First-principles data

* Co₂P in Fm-3m: DFT-PBE density 7.221 g/cm³, mean distance to the nearest neighbour 2.232 Å, lattice constant a 5.154 Å, mean distance from the Co site to its 4 nearest neighbours 2.232 Å [experimental value: Co2P (Pnma): density = 7.546 g/cm³ (x-ray)]
* BiLi₃Te₄ in I-42m: DFT-PBE density 4.601 g/cm³, mean distance to the nearest neighbour 2.755 Å, lattice constant a 6.583 Å, lattice constant c 12.33 Å, mean distance from the Bi site to its 4 nearest neighbours 2.888 Å